[r2SCAN] Ti6Y2N in P-3m1, at 4.5 GPa: volumetric strain = -4.926 %